First-principles data

La2YTl3S3TeSe2 (space group P1) | TM (remark: doubtful) | effective mass of electrons: 0.79 m_0